Computed values

- MoMn2Ga in Fm-3m: DFT-r2SCAN (remark: doubtful) a-axis lattice constant 6.132 Å, density 7.937 g/cm^3, ⟨dNN⟩ 2.655 Å, shortest interatomic contact 2.655 Å
- YInSe2 in R-3m: DFT-PBEsol G_VRH 25.39 GPa, E_VRH 63.54 GPa, elastic stiffness c11 74.37 GPa, elastic stiffness c12 19.96 GPa, elastic stiffness c13 28.89 GPa, elastic stiffness c33 80.67 GPa
- Rh5Ni2 in I4/mmm, neutral nickel monovacancy, supercell of 35 atoms, under rhodium-rich conditions: r2SCAN+rVV10 (remark: doubtful: it includes the strain energy of another functional's geometry) ΔEf 1.88 eV
- TiSn3S4Te4 in Cm, iodine atom occupying a tellurium lattice site (site 1 of 3), 1/8 substitution: vdW-DF3-opt1 (remark: doubtful: it includes the strain energy of another functional's geometry) energy of substitution -1.02 eV
- TiSn2TaS8 in P2/m, two-dimensional crystal, 3-layer stack: rev-vdW-DF2 near-Fermi-level density of states (DOS, window half-width ≈ 0.2 eV) 0.193 states/eV per atom
- SrCaWO5 in P1: mBEEF volume 16.7 A^3/atom
- Y2Cu4GaAl3 in P-4m2, neutral gallium-on-yttrium antisite, 30-atom host supercell, chemical potentials taken from the elemental phases: DFT-r2SCAN ΔEf 3.34 eV
- Zr2VSe6 in R-3, two-dimensional crystal, 1L: BEEF-vdW (remark: doubtful: it includes the strain energy of another functional's geometry) ΔEf -1.00 eV per atom
- LaTeO4F in C2/m, neutral O vacancy (site 1 of 3), 28-atom cell, from the pure elements: DFT-HSE06 ΔEf 0.42 eV
- PtCu3 (111) surface in Pm-3m, 4.2 Å thick layer: DFT-r2SCAN work function Φ 5.07 eV
- RbK2BiI6 in R3, barium atom occupying a potassium lattice site (site 1 of 2), 1/8 substitution: DFT-PBEsol net spin magnetic moment per cell 1 μB, maximum atom-resolved spin moment 0.137 μB
- Au4InGa2, (10-11)-oriented film, slab thickness of about 11 Å, indexed in the ordered cell, Ga atoms nearest the surface replaced with Sn: DFT-r2SCAN near-Fermi-level density of states (DOS, window half-width ≈ 0.2 eV) 0.357 states/eV per atom